α-quartz GeO2 (P3_121), substitutional Be impurity at the Ge site
functional: HSE06
remark: a charge may not be stable; the carriers may be the host's own
highest stable charge state: 4 e

HfZrO4 (P-1), substitutional Cd impurity at the Zr site, ordered alloy
functional: r2SCAN with HSE06 band edges
remark: a further charge may be stable
highest stable charge state: -1 e
minimum stable charge q_min: -2 e

MgZn3Se4 (P-43m), Zr on Mg's site, an ordered alloy
functional: HSE06
highest stable charge state: 2 e
minimum stable charge q_min: 0.00 e

Al2SbAs (P-4m2), interstitial K atom, ordered alloy
functional: HSE06
remark: a lower state may be missing; this method missed its lab check
highest stable charge state: 1 e
minimum stable charge q_min: 0.00 e

GaP, interstitial Au atom
functional: r2SCAN with HSE06 band edges
remark: a lower state may be missing
highest stable charge state: 1 e
minimum stable charge q_min: -1 e

MgZnSe2 (P-4m2), substitutional Ag impurity at the Mg site, ordered alloy
functional: r2SCAN+rVV10 with HSE06 band edges
remark: a further charge may be stable; this method missed its lab check
highest stable charge state: 0.00 e
minimum stable charge q_min: -1 e

luzonite Ga3AlAs4, substitutional Sr impurity at the Al site, ordered alloy
functional: HSE06
remark: a charge may not be stable; not checked against measurements
highest stable charge state: 1 e

zinc-blende ZnS (F-43m), Sb on Zn's site
functional: r2SCAN with HSE06 band edges
remark: a charge may not be stable; a further charge may be stable
highest stable charge state: 3 e